Calculated properties

1. fragmentation of adsorbed Si2Cl6 into adsorbed SiCl2SiCl3 and one chlorine adatom on the Si-terminated (112) face of tetragonal MoSi2 with silicon predeposited at an areal density of 16.9 atoms/nm², 1.24 nm² cell: harmonic transition-state theory on RPBE//rev-vdW-DF2 (remark: the layer has a lower arrangement that the search missed; the surface itself rearranges; counts from the reactant's rearranged layer; DFT didn't follow the whole path; may be too fast, as any rise to the separated fragments isn't counted) log10 of the reaction probability per gas-surface collision at 300 °C -16.3
2. hydroxylated monoclinic HfO2(-111), with 2.3 terminal OH and 2.3 bridging OH per nm², band of the Hf-Cl stretch of Cl bonded to Hf (mixed with the skeletal bend at Hf bonded to two Cl and three O; 2 modes per cell) at the reacting site before the step (O)2HfCl2* + H2O → (O)2HfCl(OH)* + HCl (earlier: HfCl4 binds at O-H and loses Cl as HCl, then the grafted group loses Cl as HCl to another O-H), 1.3 nm² cell: r²SCAN+rVV10 (remark: less sure, as it couples to atoms that were held) proportion of the band due to the named motion 43 %
3. hydroxylated α-quartz SiO2(10-10) with 7.6 vicinal silanol groups per nm², surface O atom (bonded to H and Si, and to Ga of the adsorbate; donating an H bond to O; level with the adsorbate-free surface's top heavy atom) beside intact adsorbed GaMe3, coverage 0.76 per nm²: r²SCAN+rVV10 bonded O–H distance 1.00 Å, bonded O–Si distance 1.63 Å, distance from surface O to the bonded Ga atom of the adsorbate 2.18 Å, d(H···O) of the donated H-bond 1.61 Å
4. reaction Pt(CH2CHCH2)* + O* → Pt(CH2CCH2)* + OH* on the Pt(111) surface: rev-vdW-DF2 (remark: this method missed its lab check) activation energy relative to the separately adsorbed reactants 1.38 eV
5. amorphous Ga-Zn mixed oxide with a molar Ga-to-Zn ratio of 1:5, Zn atom (bonded to 4 O at 1.88 to 2.06 Å), defect-free, quenched sample 5: DFT-r2SCAN (remark: such values missed their lab check; a learned potential made the glass) nuclear quadrupole coupling constant C_Q of ⁶⁷Zn 22.5 MHz, EFG asymmetry parameter η 0.59
6. gaseous CFBr, name: bromofluoromethylene: binary-encounter-Bethe (BEB) theory on G0W0 levels//ωB97X-D3(BJ) (remark: not checked against measurements) total ionization cross section at an incident electron energy of 12 eV 0.155 Å², total ionization cross section at an incident electron energy of 15 eV 1.06 Å², total ionization cross section at an incident electron energy of 20 eV 2.45 Å², total ionization cross section at an incident electron energy of 30 eV 4.58 Å², total ionization cross section at an incident electron energy of 50 eV 6.39 Å², total ionization cross section at an incident electron energy of 70 eV 6.83 Å²
7. A-type lanthanum(III) oxide, interstitial O, net spin 1 μB at charge +1 and 0 μB at charge 0: HISS (remark: one charge is never the lowest (negative U); such values missed their lab check) relaxation energy in charge state +1, from the equilibrium geometry of charge state 0 1.23 eV, mean number of phonons emitted (Huang–Rhys factor) on relaxing in charge state +1 from the charge 0 geometry 41, effective vibrational energy ħΩ of the charge +1 state along the +1/0 configuration coordinate 25 meV, relaxation energy in charge state 0, from the equilibrium geometry of charge state +1 1.42 eV, mean number of phonons emitted (Huang–Rhys factor) on relaxing in charge state 0 from the charge +1 geometry 45, effective vibrational energy ħΩ of the charge 0 state along the +1/0 configuration coordinate 28 meV
8. the reaction WF6(g) + 7/6 Si3H8(g) → WSi2(s) + 3/2 SiF4(g) + 14/3 H2(g): CCSD(T) with measured sublimation enthalpies and rev-vdW-DF2's formation energy of the solid reaction enthalpy ΔH at T = 298 K -8.31 eV